Simulation summary

At the DFT-r2SCAN level, SrMgSbF [P4/nmm] (at 300 K) shows a frequency at 50% cumulative lattice thermal conductivity for 100 nm grains of 65 cm^-1 and a frequency at 90% cumulative lattice thermal conductivity for 100 nm grains of 230 cm^-1.